DFT results

[r²SCAN] Ra5Ta4O15 in P-3m1: E_form = -3.22 eV per atom
[optB88-vdW] Hf2MoCr3 in R-3m: E_form = -0.10 eV per atom
[r²SCAN] Li6Au2Zn in No. 166: E_form = -0.35 eV per atom
[r²SCAN] Ta3Al in No. 223: E_form = -0.15 eV per atom; vs expt.: Ta3Al (phase not stated): formation enthalpy -37.2 kJ/mol (298 K, Knudsen effusion mass spectrometry)
[r²SCAN+U] BiCo2BP2O10 in P21/m: E_form = -2.16 eV per atom
[r²SCAN+rVV10] BiSbSeBr in No. 166: E_form = -0.46 eV per atom
[r²SCAN+D4] GeSiTe3 in No. 14: E_form = -0.03 eV per atom
[r²SCAN] Tb2Hf2O5Se2 in I4/mmm: E_form = -3.33 eV per atom
[r²SCAN] SrZn2O3 in No. 31: E_form = -2.02 eV per atom
[r²SCAN+U] Ra2Mn(OH)6 in No. 14: E_form = -1.79 eV per atom
[r²SCAN+rVV10] TlNb6Te3S5 in No. 174: E_form = -0.97 eV per atom
[r²SCAN+rVV10] SrIn2Sn2 in No. 164: E_form = -0.39 eV per atom